PBEsol ΔSCF on r²SCAN+rVV10 geometries predicts that a Si atom (bonded to N and 3 C) of intact adsorbed trimethyl(pyrrolidino)silane on (-111)-oriented monoclinic HfO₂ after surface hydroxylation (2.3 × 10¹⁴ terminal and 2.3 × 10¹⁴ bridging OH groups/cm²) (surface coverage 0.76 nm⁻²) (remark: its lab check passed, but had no case like this) has a binding energy Eb of the silicon 2p3/2 level with respect to the vacuum level of the surface without adsorbates (calibrated to one measured line) of 105.87 eV.
r²SCAN ΔSCF on r²SCAN+rVV10 geometries predicts that a surface Si atom (bonded to 3 Si, and to Cl of the adsorbate; 0.3 Å below the adsorbate-free surface's top heavy atom) beside reacted HCl (split into Cl (on Si) and H (on Si)) on bare Si(100) slab with p(2×2) dimer buckling (surface coverage 0.85 nm⁻²) (remark: other products may be lower) has a binding energy Eb of the silicon 2p3/2 level with respect to the vacuum level of the surface without adsorbates (calibrated to one measured line) of 105.07 eV, a XPS chemical shift of Si 2p3/2 from the substrate component of 0.82 eV, an initial-state contribution to the Si 2p3/2 core-level shift relative to the substrate peak of 0.58 eV and a final-state component of the Si 2p3/2 CLS (referenced to the substrate line) of 0.24 eV.